[r2SCAN meta-GGA] w-AlN, Pd_Al, charge -3, atom: Al with 4 N at 1.84 to 1.98 Å and 1 Pd at 2.58 Å, 2.6 Å from the defect: ground-state Bader charge of Al = 2.39 e, Bader charge difference Δq of Al (defective minus pristine crystal) = -0.01 e
[rev-vdW-DF2] SiHCl3 adsorbed at Ni/Si-terminated NiSi(111) with 1.3 nm⁻² of pre-adsorbed iPr-amd, 1.54 nm² cell, iPr-amd: N,N'-diisopropylacetamidinate (remark: this method missed its lab check on clean surfaces; the clean surface's cell may differ in width): change in E_ads with respect to the pristine surface (positive = less strongly bound) = -0.07 eV
[LC-ωPBE-D3(BJ)/SMD//B3LYP-D4] breaking of the Hf-O bond by aqueous F⁻ in hafnium silicate modeled as the cluster Hf(OSiH3)2(OH)-OSiH3, with 3 extra explicit water molecules and 1 M etchant, route where the new group first attaches to the metal (remark: this method missed its lab check; the change with temperature is unreliable; the metal has fewer neighbors than in many solids, so may react far more easily than its film; the metal may hold too few waters; ωB97M-V's barriers on metals are below measured ones; forms with a further bridge, which can be much lower, were left out): log10 k (Eyring, per bond, k in s⁻¹, 80 °C, 1 M etchant) = 3.5
[r²SCAN+rVV10] amorphous HfAl2O5 network, reaction Hf-O + H2 → Hf-H + H-O of one molecule with one Hf-O bond, one 2.09 Å bond, chosen for its low-lying saddle point, between the attacked Hf (bonded to 6 O) and the leaving O (bonded to 2 Al and 1 Hf, at 99° and 111° to the bond) (remark: not checked against measurements; a learned potential made the glass; the search is unsure in glasses with a metal): relative energy ΔE of the reactant complex (free gas + empty glass = 0) = 0.77 eV
[HSE06+D3(BJ)] H interstitial near the amorphous Al2O3/monolayer MoS2 interface, interface 1, 0.4 Å deep in monolayer MoS2, binds 1 O when in charge state +1 and 1 S when in charge state -1 (remark: one site in one model; includes a wider rearrangement of the stack; its depth differs with its charge; this method missed its lab check): effective Hubbard correlation energy U of the defect at charge 0 = -2.07 eV
[r2SCAN meta-GGA] amorphous In-Ga-Zn-O (In:Ga:Zn = 2:1:3), In atom (bonded to 6 O; to 5 O without the defect; 3.89 Å from the defect) at interstitial H (charge +1; as a hydroxyl; nearest metals Zn at 2.5 Å, Zn at 2.5 Å, Zn at 2.6 Å, In at 2.7 Å and In at 3.2 Å) (remark: such values missed their lab check, which had only other elements; a learned potential made the glass; includes a lasting rearrangement of the glass): QCC C_Q for In-115 = 93 MHz, electric-field-gradient (EFG) asymmetry η = 0.59
[ωB97M-V//ωB97X-D3(BJ)] the gas-phase protolysis HfF3I + HI → HfF2I2 + HF: κ_Eck at 100 °C for the highest-lying TS = 1, κ_Eck at 200 °C for the highest-lying TS = 1, κ_Eck at 300 °C for the highest-lying TS = 1, κ_Eck at 400 °C for the highest-lying TS = 1
[HSE06 ΔSCF on r²SCAN+rVV10 geometries] OH-terminated α-cristobalite SiO2(101) bearing 4.9 single Si–OH groups per square nanometer, surface O atom (bonded to Si, and to V of the adsorbate; 0.4 Å below the adsorbate-free surface's top heavy atom) beside the adsorbed product of the step O-VO(OiPr)2* + H2O → O-VO(OH)(OiPr)* + iPrOH (earlier: VO(OiPr)3 binds at O-H and loses OiPr as iPrOH), surface concentration Γ = 0.61 nm⁻² (remark: its lab check passed, but had no case like this; the product may have lower forms): O 1s BE (vs. E_vac of the adsorbate-free surface, one-point calibration to experiment) = 537.23 eV, O 1s CLS relative to the substrate component = -0.72 eV
[B3LYP-D4/C-PCM] second intermediate in the aqueous oxidation of the Si-Sb bond of SiH2(OH)-SbH2 (a cluster model of antimony-doped silicon) by H2O2 with NH3, 3 further explicit waters, etchant at 1 mol/L, its parts already together, multistep oxidation; at this point: with the bond broken and a new group on the center: Si–Sb distance to the leaving group = 4.213 angstrom
[r²SCAN+rVV10] Ca- and W-codoped o-Hf0.5Zr0.5O2 (Pca2₁), Ca at 3.12% and W at 3.12% of the cation sublattice, relaxed lattice parameters and positions (zero stress), one Hf15Zr15CaWO64 SQS, no configurational averaging: effective coordination number around W = 6.3, average first-shell bond length of W = 1.971 angstrom, effective coordination number around O = 3.3, average first-shell bond length of O = 2.128 angstrom
[r2SCAN meta-GGA] amorphous Ga-Zn oxide (Ga:Zn = 1:1), Zn atom (bonded to 4 O; 2.33 Å from the defect) at interstitial H (charge +1; as a hydroxyl; nearest metals Zn at 2.3 Å, Zn at 2.4 Å, Zn at 2.4 Å, Zn at 2.6 Å and Ga at 3.6 Å) (remark: not checked against measurements; a learned potential made the glass; without the cell's charged background, about 0.2 eV higher per unit of positive charge; with the core hole its sign may differ): initial-state Zn 1s core-level binding energy shift relative to the Zn average in the defect-free film = 0.26 eV, ΔEB(Zn 1s, initial state) with respect to the same site in the defect-free cell = -0.01 eV
[HSE06 on r²SCAN+rVV10 geometries] Nb-doped 2H-MoTe2 (P63/mmc) with 4.17% of Mo sites substituted (5.4×10²⁰ cm⁻³), bulk layered material, ordered neutral dopants, lattice constants fixed at pristine r2SCAN+rVV10 values, SOC neglected (remark: not checked against measurements): hole Fermi energy Ev − EF of the undoped host at equal hole density in the rigid-band approximation = 0.141 eV, rigid-band DOS at EF of the host at the same p-type carrier concentration = 7.5e+21 per eV per cm³
[PBEsol ΔSCF on r²SCAN+rVV10 geometries] bare Ni(111), surface Ni atom (bonded to 9 Ni, and to C and Mo of the adsorbate; 0.1 Å above the adsorbate-free surface's top heavy atom; one of 2 alike) beside reacted Mo(CO)6 (split into C5MoO5 (on Ni) and CO (on Ni)), coverage 1.20 per nm² (remark: its lab check passed, but had no case like this; its calibration, in a metal, may not carry over; other products may be lower; about the mean of a spin-split line): Ni 2p3/2 binding energy (referenced to the Fermi level, calibrated to one measured line) = 851.88 eV
[PBEsol on r²SCAN geometries] HfB2 (P6/mmm), dissolved Nb, rich limits set by the pure elements or spontaneous vacancies, ignoring other compounds (remark: the same calculation in r2SCAN missed its lab check; may not be converged with the cell's size; this route is in doubt): Q (V_Hf mechanism, equilibrium, Hf-rich, from the most stable site) = 12.02 eV, activation energy for Hf-vacancy-mediated diffusion at equilibrium under B-rich conditions, referenced to the most stable site = 8.78 eV
[scalar-relativistic CCSD(T)] P + Fe system (two neutral atoms in free space), lowest electronic state found, head-on collision, vs. center-of-mass energy (remark: not checked against measurements): classical turning point at 1 eV = 1.635 angstrom, classical turning point at 3 eV = 1.534 angstrom, classical turning point at 30 eV = 1.136 angstrom, classical turning point at 100 eV = 0.887 angstrom, classical turning point at 300 eV = 0.682 angstrom, classical turning point at 1000 eV = 0.4601 angstrom
[r2SCAN meta-GGA] tetragonal SnO, K_Sn, charge -1, atom: Sn with 4 O at 2.15 to 2.30 Å, 3.7 Å from the defect: ground-state Bader charge of Sn = 1.32 e, Bader charge difference Δq of Sn (defective minus pristine crystal) = 0.00 e